DFT results

1. orthorhombic Pd5V3 (Cmmm, No. 65), substitutional titanium impurity at the vanadium site (next to 8 Pd and 4 V), 1 out of 12: optPBE-vdW (remark: doubtful: it includes the strain energy of another functional's geometry) substitutional energy -0.54 eV
2. triclinic RhY3Si3 (P-1, No. 2), substitutional silver impurity at the rhodium site, 1 out of 4: r2SCAN+SOC (remark: doubtful: it includes the strain energy of another functional's geometry) substitutional energy 1.80 eV